{"compound": "orthorhombic magnesium silicon nitride", "space_group": "#33", "method": "r2SCAN+D4", "cell volume per atom [Å3/atom]": 10.5}
{"compound": "La2CoCuC", "space_group": "P4/mmm", "method": "HISS", "cell volume per atom [Å3/atom]": 20.2}
{"compound": "K3Hf2ZrTe6", "space_group": "#8", "method": "DFT (r2SCAN)", "formation enthalpy [eV/atom]": -1.08}
{"compound": "MgZnSSe", "space_group": "#186", "system": "pressure: 1 GPa", "method": "DFT (r2SCAN)", "average lattice thermal conductivity at room temperature [W m-1 K-1]": 14.51, "lattice thermal conductivity perpendicular to the c axis at room temperature [W m-1 K-1]": 16.55, "lattice contribution to the c-axis thermal conductivity at room temperature [W m-1 K-1]": 10.42, "isotopically pure lattice thermal conductivity κ_pure at room temperature, averaged over x, y and z [W m-1 K-1]": 15.19}
{"compound": "CdHgSeTe", "space_group": "#6", "system": "uniaxial [001] strain of -0.8%", "method": "N12", "strain energy E_s [meV atom⁻¹]": 0.287, "uniaxial stress (+ tensile, − compressive) [GPa]": -0.307}
{"compound": "Al3NAs2", "space_group": "#119", "system": "uniaxial [110] strain of -0.75%", "method": "M06-SX", "calculated smallest direct gap [eV]": 1.123}
{"compound": "AlIn3N2PAs", "space_group": "P1", "system": "-3% uniaxial strain along [001]", "method": "DFT (PBEsol)", "strain energy E_s [meV atom⁻¹]": 5.822, "uniaxial stress (+ tensile, − compressive) [GPa]": -3.176}
{"compound": "InAlB2As4", "space_group": "#25", "system": "lattice fixed to that of InAlB2P4", "method": "GW (G0W0 from r2SCAN)", "calculated band gap E_g [eV]": 0.58}
{"compound": "selenium(VI) oxide", "space_group": "#14", "method": "HSE06+D3(BJ)", "remark": "without LO-TO splitting", "maximum zone-center phonon frequency (no LO-TO splitting) [cm^-1]": 1096}
{"compound": "ZnPdCu2", "space_group": "#123", "method": "r2SCAN+SOC", "density of electronic states g(E) within roughly 0.4 eV on either side of the Fermi level [states/eV per atom]": 0.226}
{"compound": "Ba3Y4O9", "space_group": "#146", "method": "DFT (r2SCAN)", "formation enthalpy [eV/atom]": -3.47}
{"compound": "Rb2Ag2ThS4", "space_group": "#12", "system": "lattice fixed to that of K2Ag2ThS4", "method": "rev-vdW-DF2", "calculated smallest direct gap [eV]": 1.499}
{"compound": "BaRh2AsP", "space_group": "#107", "method": "hybrid DFT (HSE06)", "remark": "without LO-TO splitting", "maximum zone-center phonon frequency (no LO-TO splitting) [cm^-1]": 360}
{"compound": "Mg4HgSTe4", "space_group": "#160", "system": "lattice fixed to that of Cd4HgSTe4", "method": "DFT (PBEsol)", "calculated smallest direct gap [eV]": 0.622}
{"compound": "TiRhAl6", "space_group": "#123", "method": "hybrid DFT (HSE06)", "density of electronic states g(E) within roughly 0.2 eV on either side of the Fermi level [states/eV per atom]": 0.207, "Hill-averaged shear modulus G_H [GPa]": 75.82, "Young's modulus (Voigt–Reuss–Hill average) [GPa]": 190.4, "stiffness matrix element C11 [GPa]": 215.7, "stiffness matrix element C12 [GPa]": 73.74, "stiffness matrix element C13 [GPa]": 98.35}
{"compound": "BaScS2F", "space_group": "P4/mmm", "method": "DFT (PBEsol)", "θ_D from the mean sound velocity [K]": 402.8}
{"compound": "CaNbP", "space_group": "#129", "system": "lattice fixed to that of CaZrP", "method": "DFT (r2SCAN)", "mean distance to the closest neighbouring atom [Å]": 2.812, "mean Nb-site bond distance (CN = 8) [Å]": 2.803}
{"compound": "GaAlN2", "space_group": "#115", "system": "pressure: 5 GPa", "method": "DFT (PBEsol)", "remark": "without LO-TO splitting", "maximum zone-center phonon frequency (no LO-TO splitting) [cm^-1]": 788}
{"compound": "TiNi6Si4", "space_group": "#187", "method": "DFT-LDA", "cell volume per atom [Å3/atom]": 11.4}
{"compound": "La4SnSe3", "space_group": "I4/mmm", "method": "hybrid DFT (HSE06)", "calculated band gap E_g [eV]": 0.00}
{"compound": "Ga3As2Sb", "space_group": "#186", "method": "HISS", "calculated band gap E_g [eV]": 0.59}
{"compound": "AgAlSe2O8", "space_group": "C2/m", "method": "DFT (PBEsol)", "average electron effective mass [m0]": 0.46}
{"compound": "BaCF", "space_group": "#12", "method": "vdW-DF3-opt2", "cell volume per atom [Å3/atom]": 21.3}
{"compound": "zinc blende mercury(II) telluride", "experiment": "thermal conductivity = 2 W/(m K) (sphalerite, 300 K)", "method": "DFT (PBEsol)", "remark": "doubtful", "average lattice thermal conductivity at room temperature [W m-1 K-1]": 2.282, "isotopically pure lattice thermal conductivity κ_pure at room temperature, averaged over x, y and z [W m-1 K-1]": 2.292}